At the r2SCAN+rVV10 level, triclinic C28H22Cl4N2Pt (P-1, no. 2) shows an elastic constant (C24) of -3.2 GPa, an elastic constant (C25) of 0.6 GPa, an elastic constant (C26) of 0.2 GPa, an elastic constant (C34) of -2.0 GPa, an elastic constant (C35) of 1.0 GPa and an elastic constant (C36) of -1.2 GPa.

According to DFT-r2SCAN, tetragonal HfZr2InN (P4/mmm, no. 123) (remark: elastically unstable) has an elastic constant (C11) of 154 GPa, an elastic constant (C12) of 160 GPa, an elastic constant (C13) of 100 GPa, an elastic constant (C33) of 312 GPa, an elastic constant (C44) of 53.2 GPa and an elastic constant (C66) of -1.1 GPa.

According to DFT-r2SCAN, orthorhombic perovskite neodymium scandate has an elastic constant (C44) of 89.9 GPa, an elastic constant (C55) of 85.8 GPa and an elastic constant (C66) of 107 GPa.

According to r2SCAN+U, Ca2FePdO6 (C2/m) has an elastic constant (C46) of 4.7 GPa.

According to DFT-r2SCAN, orthorhombic ZrCo6Ga6 (Immm, no. 71) has an elastic constant (C11) of 262 GPa, an elastic constant (C12) of 70.4 GPa, an elastic constant (C13) of 114 GPa, an elastic constant (C22) of 326 GPa, an elastic constant (C23) of 66.5 GPa and an elastic constant (C33) of 281 GPa.

According to DFT-r2SCAN, trigonal ordered Hf0.5Zr1.5SnC (P3m1, no. 156) has an elastic constant (C11) of 245 GPa, an elastic constant (C12) of 67.4 GPa, an elastic constant (C13) of 94.7 GPa, an elastic constant (C33) of 253 GPa, an elastic constant (C44) of 96.6 GPa and an elastic constant (C14) of 0.6 GPa.

According to DFT-r2SCAN, monoclinic ZrCu3Zn9 (C2/m, no. 12) has an elastic constant (C46) of 0.3 GPa.

According to DFT-r2SCAN, monoclinic Hf2PtAu (P21/m, no. 11) has an elastic constant (C46) of -2.3 GPa.

At the DFT-r2SCAN level, GaP3O9 (P21/c) shows an elastic constant (C44) of 50.9 GPa, an elastic constant (C55) of 37.7 GPa, an elastic constant (C66) of 31.1 GPa, an elastic constant (C15) of -1.2 GPa, an elastic constant (C25) of -3.7 GPa and an elastic constant (C35) of -11.4 GPa.

According to DFT-r2SCAN, Sm2O3 (P-3m1) has an elastic constant (C11) of 248 GPa, an elastic constant (C12) of 144 GPa, an elastic constant (C13) of 98.2 GPa, an elastic constant (C33) of 166 GPa, an elastic constant (C44) of 79.9 GPa and an elastic constant (C14) of 42.8 GPa.

According to DFT-r2SCAN, MgAg3In3 (R-3) has an elastic constant (C11) of 85.2 GPa, an elastic constant (C12) of 41.5 GPa, an elastic constant (C13) of 37.5 GPa, an elastic constant (C33) of 184 GPa, an elastic constant (C44) of 29.8 GPa and an elastic constant (C14) of 0.0 GPa.

According to DFT-r2SCAN, monoclinic Ag8ZnAl2 (C2/m, no. 12) has an elastic constant (C46) of 2.0 GPa.

At the DFT-r2SCAN level, orthorhombic Hf3PN (Cmcm, no. 63) shows an elastic constant (C44) of 95.4 GPa, an elastic constant (C55) of 143 GPa and an elastic constant (C66) of 154 GPa.

According to DFT-r2SCAN, rhombohedral Sr3Pd7Ga2 (R-3m, no. 166) has an elastic constant (C11) of 145 GPa, an elastic constant (C12) of 63.0 GPa, an elastic constant (C13) of 63.0 GPa, an elastic constant (C33) of 164 GPa, an elastic constant (C44) of 32.9 GPa and an elastic constant (C14) of 8.0 GPa.

According to r2SCAN+rVV10, monoclinic BiGaTe3 (P21/m, no. 11) (remark: elastically unstable) has an elastic constant (C46) of -0.8 GPa.

According to DFT-r2SCAN, orthorhombic Ba2Ni3As4 (Fmmm, no. 69) has an elastic constant (C11) of 95.9 GPa, an elastic constant (C12) of 38.0 GPa, an elastic constant (C13) of 23.4 GPa, an elastic constant (C22) of 96.4 GPa, an elastic constant (C23) of 26.9 GPa and an elastic constant (C33) of 48.2 GPa.